First-principles data

ilmenite cadmium metastannate by r2SCAN -> relative energy E_rel (reference: Cm structure) -129.5 meV/atom
WMoS3Se, freestanding sheet, uniaxial strain ε_yy = -0.8%, y in-plane and ⊥ shortest lattice vector by PBE0@PBE -> calculated E_g^dir 2.906 eV
marcasite ruthenium diphosphide by GW (G0W0@PBE) -> calculated band gap 0.69 eV; vs measured: optical gap 0.8 eV (single crystal, 298 K, contains 0.85 wt% Sn from flux, optical absorption edge)
lithium ditungstate (P-1), (001) in-plane biaxial strain of +2% by optB88-vdW -> strain-induced change in total energy 3.542 meV/atom, average in-plane stress (tensile positive) 2.364 GPa
hafnium silicate (P21), (001) in-plane biaxial strain of -2% by PBEsol -> CBM effective mass 0.65 m0
GaAl2PAs2 (I-4m2) by GFN1-xTB (tight binding) -> lowest optical phonon frequency at Γ (imaginary shown as negative) 64.59 1/cm
Co4GeSi3 (R3), +1.5% strain applied along the [0001] axis by GFN1-xTB (tight binding) (remark: without LO-TO splitting) -> highest optical phonon frequency at Γ 411 1/cm
manganese metastannate (R-3), using the MnGeO3 cell parameters by r2SCAN -> largest local spin magnetic moment μ_spin 4.447 μB